DFT results

A (110)-oriented surface of TaTi intermetallic (Pm-3m, cubic) (11.6 Å film) was studied in rev-vdW-DF2 (remark: doubtful: it includes the strain energy of another functional's geometry), where its surface energy equals 2.21 J/m2.

Within PBEsol, a wurtzite CdS(11-20) slab (8.2 Å film) is found to have an ionization potential of 6.13 eV. In experiments on CdS (P63mc), the ionisation energy is 7.21 eV.

Within PBE+D3(BJ), neutral fluorine in an interstitial position (F_{i}) in ordered W0.5Mo0.5O2 (P-6m2, hexagonal) (24-atom cell) (remark: doubtful: the cells may differ in a second way, such as a distortion that only some of them made, so their differences needn't come from the stated change) is found to have a largest shift of a host atom of 1.049 Å.

A (010)-oriented surface of Ba2Sn intermetallic (Pnma, orthorhombic) (5.7 Å film) was studied in PBE, where its mean distance to the nearest neighbour equals 3.421 Å, its distance between the film's outermost nuclei equals 3.278 Å and its shortest distance between two atoms equals 3.421 Å.